DFT results

As2Se3 (P-3m1), sheet, 1-layer slab by HISS -> electron affinity 4.4 eV
Bi2Se2Te (R3m), sheet, 3 layers by r2SCAN+D3(BJ) -> cleavage energy 0.4 J/m2